Cr2RuO6 in P42/mnm; GGA-PBE; largest atomic magnetic moment 1.65 μ_B; saturation magnetic polarisation Js 0.26 T; absolute value of the spin polarization at EF 82 %
monoclinic Hg3S2 in C2/m; r2SCAN+rVV10; volume 25.2 Å^3/atom
orthorhombic Be4Ir3Os in Cmmm; GGA-PBE; volume 11.0 Å^3/atom
Ni3B2 in Fm-3m; r²SCAN; density 7.79 g/cm3; signed distance to the hull of all other phases (positive above) 67 meV/atom; E_coh 5.49 eV/atom; density of states at the Fermi level 0.57 per eV per atom [observed: Ni3B2 (phase not stated): density 7.5 g/cm³ (pycnometric)]
Cs2FeO(PO4) in Cc; r2SCAN+U; largest atomic magnetic moment 3.69 μ_B; saturation magnetic polarisation Js 0.00 T; ferromagnetic stabilization energy relative to the lowest competing magnetic order -192.4 meV per magnetic atom
CdI2-type cobalt dioxide, u: 12.0, double counting: following, kelvin: 600; PBEsol+DMFT at 600 K with U = 12 eV, paramagnetic; DMFT gap in the paramagnetic phase 0.0 eV; m*/m_DFT from DMFT 2.3; Sommerfeld coefficient γ per formula unit from DMFT 20.6 mJ/(mol K²); maximum single-axis long-lived local moment of the paramagnetic phase from DMFT 0.8 μ_B; highest DMFT-calculated instantaneous local moment along the quantization axis 1.60 μ_B
talc-1A (Mg3Si4O12H2); r2SCAN+rVV10; work function difference ΔΦ between the two faces of a free-standing layer 0.00 eV
rhombohedral RePdCl6 in R-3; r2SCAN+rVV10; ΔEf -0.82 eV/atom
monoclinic LiH2PO4·H2O in P21; r2SCAN+D4; density 2.08 g/cm3; signed distance to the hull of all other phases (positive above) 14 meV/atom
monoclinic Mn2CuKO6 in C2/m, gap: HSE06, wavelength: 589, thickness: 500; r2SCAN+U with independent particles and HSE06's gap; independent-particle electronic dielectric constant 4.84
rhombohedral NaYS2 (sodium yttrium sulfide) in R-3m; r²SCAN; calculated minimum direct band gap 3.54 eV
monoclinic Mg3SbAs in C2/c; r2SCAN+rVV10; density 3.50 g/cm3; signed distance to the hull of all other phases (positive above) 35 meV/atom; E_coh 2.86 eV/atom
hexagonal Cr3CsS3 in P63/m; GGA-PBE; ΔEf -0.83 eV/atom
CsEuCl3 in Pm-3m; r²SCAN; density 3.64 g/cm3; signed distance to the hull of all other phases (positive above) 11 meV/atom; E_coh 3.92 eV/atom
orthorhombic Co2Pr2SiC in Immm; GGA-PBE; bulk modulus K 110 GPa
hexagonal ZnKP in P-6m2; r²SCAN; ΔEf -0.58 eV/atom